Simulation summary

When La2Pd4GaAl3 (C222) is calculated with r2SCAN, the cell length a is 6.083 Å, the unit-cell parameter b is 6.475 Å and the cell length c is 9.997 Å. When GaIn2Te2Se (I4mm, tetragonal) is calculated with r2SCAN, the cell length a is 4.278 Å and the cell length c is 17.77 Å. We ran r2SCAN on Ge substituting for Sn in Cu10Sn3 (P63/m) (1 in 6) and found that its cell length a is 7.256 Å, its cell length c is 7.808 Å, its avg. dopant–NN distance (13 neighbors) is 2.711 Å and its relative change in mean atomic volume is -1.528 %. We ran r2SCAN on Ga3NiY3Si2 (P-62m, hexagonal) and found that its cell length a is 6.860 Å, its cell length c is 4.133 Å, its mass density is 5.824 g/cm^3, its average nearest-neighbor distance ⟨dNN⟩ is 2.682 Å and its minimum interatomic distance is 2.613 Å. We ran r2SCAN on Hf_Zr (15-fold site) in IrZr3N (Cmcm, orthorhombic) (1 in every 18 substituted) and found that its cell length a is 3.314 Å, its unit-cell parameter b is 11.52 Å, its cell length c is 8.859 Å, its avg. dopant–NN distance (2 neighbors) is 2.266 Å and its relative change in mean atomic volume is -0.219 %. When Pt_Pd (next to 10 Pd and 2 Te) in Pd7Te (Fm-3m, cubic) (3.57% Pt doping) is calculated with r2SCAN, the cell length a is 7.948 Å, the avg. dopant–NN distance (12 neighbors) is 2.812 Å and the relative change in mean atomic volume is 0.042 %. When Al2Ir3Mn (P-3m1, trigonal) is calculated with r2SCAN, the cell length a is 4.248 Å and the cell length c is 5.219 Å. We ran PBEsol on vanadium substituting for La in rhombohedral GaLaO3 (1 in every 6 substituted) and found that its cell length a is 5.451 Å, its cell length c is 13.41 Å, its avg. dopant–NN distance (3 neighbors) is 2.080 Å and its relative change in mean atomic volume is -1.526 %. When Au5Ta (C2/m, monoclinic) is calculated with r2SCAN, the cell length a is 12.31 Å, the unit-cell parameter b is 2.868 Å, the cell length c is 6.207 Å, the mass density is 18.29 g/cm^3, the average nearest-neighbor distance ⟨dNN⟩ is 2.842 Å and the angle between the a and c axes of the conventional cell is 105.0 degrees. We ran r2SCAN on Ta_V in MAX-phase GaV2C (6.25% Ta doping) and found that its cell length a is 2.932 Å, its cell length c is 12.83 Å, its avg. dopant–NN distance (3 neighbors) is 2.116 Å and its relative change in mean atomic volume is 1.355 %. We ran rVV10 on VMo2WSe8 (Pmm2, orthorhombic) and found that its cell length a is 3.358 Å, its unit-cell parameter b is 12.98 Å and its cell length c is 5.828 Å. When Li_Pd in InAgPdRh (F-43m, cubic) (1 in every 8 substituted) is calculated with r2SCAN, the cell length a is 6.384 Å, the avg. dopant–NN distance (8 neighbors) is 2.751 Å and the relative change in mean atomic volume is -0.116 %.